Simulation summary

Calculations on the reaction Si-H* + Ge(OEt)4 → Si-Ge(OEt)3* + EtOH (ligand exchange on a hydrogen-ended surface) on Si(100)-(2×1), with one H on each dimer atom (1.18 nm² cell) with HSE06-D3(BJ)//r2SCAN+rVV10 with a ωB97M-V cluster correction (remark: not checked against measurements; crowded by its periodic images) yield a barrier height ΔE‡ referenced to the adsorbed reactant state of 1.66 eV, an energy of the transition state with respect to the infinitely separated reactants of 0.98 eV, a reverse activation energy relative to the adsorbed products of 2.02 eV and an effective barrier with desorption included (largest climb from any state to a later one along the reaction path) of 1.66 eV.

With r2SCAN+rVV10, we obtain for the etch step (*Ge)(*Si)(*SiCl)GeCl + Cl(g) → (*Ge)(*SiCl)GeCl2 + *Si• (Cl• breaking the Ge-Si back bond, from the Ge side) on Si0.5Ge0.5(100) 2×1 with a single Cl bonded to each dimer atom (at a site where one Ge atom starts bonded to Cl at 2.16, Si at 2.41, Si at 2.47, Ge at 2.44 Å, 1.22 nm² cell) (remark: this method missed its lab check on barriers; one random arrangement of the alloy; other bonds change too; semilocal DFT tends to lower or remove radicals' barriers; the saddle may be that of another motion) an ETS − E_intermediate of 0.38 eV, a reverse reaction barrier with an intermediate as the initial state of 1.41 eV and an Ea,overall (largest rise from any state to a later one) of 0.38 eV.

With r2SCAN+rVV10, we obtain for the reaction O-SnCl3* + H2O → O-SnCl2(OH)* + HCl (co-reactant's ligand exchange; following O-H* + SnCl4 → O-SnCl3* + HCl; the grafted Sn is bonded to one O of the surface) on SiO2(101) (α-cristobalite, 4.9 single silanols/nm²) (periodic cell with a 1.63 nm² cross section) (remark: this method missed its lab check on barriers) a barrier height ΔE‡ referenced to the adsorbed reactant state of 1.01 eV, an energy of the transition state with respect to the infinitely separated reactants of -0.07 eV, a reverse activation energy relative to the adsorbed products of 0.04 eV and an effective barrier with desorption included (largest climb from any state to a later one along the reaction path) of 1.47 eV.

Calculations on the reaction N-H* + AlH3(NEtMe2) → N-AlH2(NEtMe2)* + H2 (first ligand exchange) on β-Si3N4(0001) terminated with 6.0 NH2 and 6.0 NH groups per nm² (periodic cell with a 1.50 nm² cross section) with RPBE//r2SCAN+rVV10 (remark: r2SCAN+rVV10 missed its lab check on barriers) yield a barrier height ΔE‡ referenced to the adsorbed reactant state of 1.29 eV, an energy of the transition state with respect to the infinitely separated reactants of 1.28 eV and a reverse activation energy relative to the adsorbed products of 1.08 eV.

Calculations on the reaction B2H6(g) → BH3* + BH3(g) (dissociative adsorption; one BH3 stays on the Ge atom) at the two atoms of one dimer (bare Ge and bare P) on otherwise H-passivated Ge(001)-2×1 surface (2.56 nm² slab cell) with rev-vdW-DF2//r2SCAN+rVV10 (remark: r2SCAN+rVV10 missed its lab check on barriers; a lower path may exist; no saddle was found) yield a forward reaction barrier from the adsorbed state of 1.44 eV.

Calculations on the etch step (*Ge)(*GeH)2Ge• + PF5(g) → (*Ge)(*GeH)2GeF + PF4(g) (the dangling bond taking F from PF5) on Ge(110), with one H on each top Ge atom (1.36 nm² cell) with HSE06-D3(BJ)//r2SCAN+rVV10 (remark: this method missed its lab check on barriers; a state is metallic, and so sensitive to the k-mesh; its electronic state is in doubt; semilocal DFT tends to lower or remove radicals' barriers) yield a ΔE‡ relative to the adsorbed reactants of 0.70 eV and an effective barrier (largest energy rise from an earlier to a later state along the pathway, including desorption) of 0.77 eV.

Calculations on the reaction H2O(g) + C2H5* → OH* + C2H6(g) (exchange with a surface group; the molecule's H atom bonds to the surface group's C atom, and the rest of the molecule stays on the surface) at a surface In atom on H-terminated InN(0001) apart from the reaction site (H coverage of 3/4 monolayer, adjacent In-H group, surface supercell of 1.30 nm²) with rev-vdW-DF2//r2SCAN+rVV10 (remark: not checked against measurements) yield a forward reaction barrier from the adsorbed state of 0.83 eV, a TS energy vs. separated reactants of -0.12 eV and a reverse activation energy from the adsorbed products of 0.91 eV.

Calculations on the reaction O-H* + BCl3 → O-BCl2* + HCl (first ligand exchange) on monoclinic HfO2(-111) bearing 2.3 terminal OH and 2.3 bridging OH per nm² (hydroxylated) (periodic cell with a 1.31 nm² cross section) with HSE06-D3(BJ)//r2SCAN+rVV10 (remark: r2SCAN+rVV10 missed its lab check on barriers; a higher saddle may lie on the way; other bonds change too; the saddle may be that of another motion) yield a barrier height ΔE‡ referenced to the adsorbed reactant state of 0.86 eV.